A Zn atom (bonded to 4 O and 1 H; to 4 O without the defect; 2.04 Å from the defect) at an O vacancy holding two H (charge 0; as two H on metals; the missing O was bonded to 1 Ga and 3 Zn; nearest metals Zn at 1.6 Å, Ga at 2.0 Å, Zn at 2.2 Å, Zn at 2.3 Å and Ga at 3.3 Å) in amorphous Ga-Zn-O with Ga:Zn = 1:5 was studied in r2SCAN (remark: not checked against measurements; a learned potential made the glass; with the core hole its sign may differ), where its ΔE_B(Zn 1s, initial state) with respect to the pristine-film Zn average equals 0.33 eV and its Zn 1s binding energy shift in the initial-state approximation, relative to the same atom without the defect equals 0.07 eV.

Within r2SCAN, a Zn atom (bonded to 5 O; 3.80 Å from the defect) at an O vacancy (charge +2; the missing O was bonded to 2 In and 2 Zn; nearest metals In at 2.2 Å, Zn at 2.2 Å, In at 2.3 Å, Zn at 2.8 Å and Zn at 3.4 Å) in amorphous In-Zn-O with In:Zn = 1:2 (remark: not checked against measurements; a learned potential made the glass; without the cell's charged background, about 0.2 eV higher per unit of positive charge; with the core hole its sign may differ) is found to have a ΔE_B(Zn 1s, initial state) with respect to the pristine-film Zn average of -0.13 eV and a Zn 1s binding energy shift in the initial-state approximation, relative to the same atom without the defect of 0.10 eV.

Within r2SCAN, a Zn atom (bonded to 4 O; 3.68 Å from the defect) at an O vacancy (charge +2; the missing O was bonded to 1 Ga and 3 Zn; nearest metals Ga at 2.1 Å, Zn at 2.3 Å, Zn at 2.4 Å, Zn at 2.5 Å and Zn at 3.2 Å) in amorphous Ga-Zn-O with Ga:Zn = 1:2 (remark: not checked against measurements; a learned potential made the glass; without the cell's charged background, about 0.2 eV higher per unit of positive charge; with the core hole its sign may differ) is found to have a ΔE_B(Zn 1s, initial state) with respect to the pristine-film Zn average of 0.65 eV and a Zn 1s binding energy shift in the initial-state approximation, relative to the same atom without the defect of 0.56 eV.

Within r2SCAN, a Zn atom (bonded to 5 O; 3.48 Å from the defect) at interstitial H (charge +1; as a hydroxyl; nearest metals Zn at 2.4 Å, Zn at 2.4 Å, Zn at 2.5 Å, In at 2.7 Å and Zn at 2.7 Å) in amorphous In-Zn oxide (In:Zn = 1:5) (remark: not checked against measurements; a learned potential made the glass; without the cell's charged background, about 0.2 eV higher per unit of positive charge; with the core hole its sign may differ) is found to have a ΔE_B(Zn 1s, initial state) with respect to the pristine-film Zn average of -0.04 eV and a Zn 1s binding energy shift in the initial-state approximation, relative to the same atom without the defect of 0.03 eV.

Within r2SCAN, a Zn atom (bonded to 4 O; 3.56 Å from the defect) at interstitial H (charge -1; as H on metal; nearest metals Ga at 1.7 Å, Zn at 1.7 Å, Zn at 2.7 Å, Ga at 3.3 Å and Ga at 3.3 Å) in InGaZnO4 in the amorphous phase (remark: not checked against measurements; a learned potential made the glass; usually not the lowest form at this charge; includes a lasting rearrangement of the glass; without the cell's charged background, about 0.2 eV higher per unit of positive charge; with the core hole its sign may differ) is found to have a ΔE_B(Zn 1s, initial state) with respect to the pristine-film Zn average of -0.09 eV and a Zn 1s binding energy shift in the initial-state approximation, relative to the same atom without the defect of 0.07 eV.

Within r2SCAN, a Zn atom (bonded to 4 O; 3.11 Å from the defect) at interstitial H (charge -1; as H on metal; nearest metals Ga at 1.6 Å, Zn at 2.2 Å, Ga at 2.5 Å, Zn at 2.9 Å and Zn at 3.0 Å) in amorphous Ga-Zn oxide (Ga:Zn = 1:1) (remark: not checked against measurements; a learned potential made the glass; usually not the lowest form at this charge; without the cell's charged background, about 0.2 eV higher per unit of positive charge; with the core hole its sign may differ) is found to have a ΔE_B(Zn 1s, initial state) with respect to the pristine-film Zn average of 0.14 eV and a Zn 1s binding energy shift in the initial-state approximation, relative to the same atom without the defect of 0.25 eV.

A Zn atom (bonded to 4 O; 2.36 Å from the defect) at interstitial H (charge +1; as a hydroxyl; nearest metals Zn at 2.4 Å, Zn at 2.5 Å, In at 2.5 Å, Ga at 2.7 Å and In at 2.7 Å) in amorphous In-Ga-Zn oxide (In:Ga:Zn = 2:1:3) was studied in r2SCAN (remark: not checked against measurements; a learned potential made the glass; includes a lasting rearrangement of the glass; without the cell's charged background, about 0.2 eV higher per unit of positive charge; with the core hole its sign may differ), where its ΔE_B(Zn 1s, initial state) with respect to the pristine-film Zn average equals 0.36 eV and its Zn 1s binding energy shift in the initial-state approximation, relative to the same atom without the defect equals 0.10 eV.